Calculated properties

According to rev-vdW-DF2, HBr adsorbate on the clean (10-10) surface of ruthenium (not dissociated, surface concentration 1.09E14 cm-2) (remark: at best metastable, as a reacted form is lower in r2SCAN+rVV10) has a shortest bond from adsorbate Br to surface Ru of 2.68 Å.